ordered Na0.5Li0.5BF4 [Amm2, No. 38], under biaxial strain of +1% in the (010) plane
functional: DFT (PBEsol)
maximum first-shell bond length around boron: 1.418 Å

Ru3AuAlB7 [Pm], +1% biaxial strain in the (001) plane
functional: DFT (PBEsol)
maximum first-shell bond length around boron: 2.235 Å

Sc3YB2N6 [Cm, No. 8], under biaxial strain of -3% in the (100) plane
functional: DFT (PBEsol)
maximum first-shell bond length around boron: 1.355 Å
strain along the (100) plane normal: 2.091 %

Fe3NiB2 [Fmm2, No. 42]
functional: DFT (PBEsol)
maximum first-shell bond length around boron: 2.145 Å

Re3B [Cmcm, No. 63]
functional: DFT (r2SCAN)
maximum first-shell bond length around boron: 2.245 Å

AlB3N4 [Pmm2, No. 25], external pressure of 1.5 GPa
functional: PBE+D3(BJ)
maximum first-shell bond length around boron: 1.577 Å
volume change: -4.356 %

TiB [Pnma]
functional: DFT (PBE)
maximum first-shell bond length around boron: 1.811 Å

WB4 [Immm, No. 71], under biaxial strain of +1.5% in the (001) plane
functional: DFT (PBEsol)
maximum first-shell bond length around boron: 1.946 Å
strain along the (001) plane normal: -0.326 %

InGa2BN4 [Cm, No. 8], external pressure of 20 GPa
functional: DFT (PBEsol)
maximum first-shell bond length around boron: 1.723 Å
volume change: -8.681 %

FeCo2NiB2 [Cm, No. 8], under biaxial strain of -2% in the (010) plane
functional: DFT (PBEsol)
maximum first-shell bond length around boron: 2.160 Å
strain along the (010) plane normal: 2.222 %

Al3B5N8 [Amm2, No. 38], external pressure of 2 GPa
functional: r²SCAN+D3(BJ)
maximum first-shell bond length around boron: 1.516 Å
volume change: -5.433 %

Y2FeCo3B4 [C222, No. 21], [001] axis strained uniaxially by +3.6%
functional: DFT (PBEsol)
maximum first-shell bond length around boron: 2.009 Å
mean lateral strain ε_lat: -0.710 %

FeB2 [Pnma, No. 62], under biaxial strain of -2% in the (010) plane
functional: DFT (r2SCAN)
maximum first-shell bond length around boron: 2.171 Å
strain along the (010) plane normal: 0.874 %

GaAl2B3N6 [Amm2, No. 38]
functional: PBE+D3(BJ)
maximum first-shell bond length around boron: 1.673 Å

Mn2AlB2 MAB phase, [100] axis strained uniaxially by -2.4%
functional: DFT (PBE)
maximum first-shell bond length around boron: 1.733 Å
mean lateral strain ε_lat: 0.912 %

GaB2P3 [Cmc2_1, No. 36], under biaxial strain of +2.4% in the (100) plane
functional: DFT (PBE)
maximum first-shell bond length around boron: 2.166 Å
strain along the (100) plane normal: -0.619 %